First-principles data

InGaZnO4 in a low-density amorphous state at 5.24 g/cm³, Ga atom (bonded to 4 O at 1.82 to 1.85 Å), defect-free, quenched sample 2 by HSE06 on r²SCAN geometries (remark: such values missed their lab check; a learned potential made the glass) => quadrupole coupling C_Q of ⁷¹Ga -6.4 MHz